First-principles data

[DFT (PBEsol)] La2NbCrGe6 (P-3m1): average volume per atom = 19.1 Å3/atom
[LAK] Bi5SbTe9, v_Te⁰ defect (site 5 of 9) in a sheet, 30-site supercell: electron affinity χ = 4.17 eV
[DFT-LDA] Zn4Te2SSe (Amm2, orthorhombic): hole conductivity effective mass (directional harmonic mean) = 0.220 mₑ, ΔH_mix relative to Zn4S3Se (Amm2) and Zn4Te3Se (Amm2) = 29.58 meV per atom
[r2SCAN+D3(BJ)] ZrTiS2Se2 (P3m1, trigonal), Br_S defect (next to 3 Ti), 1 in every 8 substituted: unit-cell parameter a = 3.623 angstrom, c lattice constant = 11.99 angstrom, mean dopant-site bond length (CN = 3) = 2.709 angstrom, per-atom volume change ΔV/V0 = 1.619 %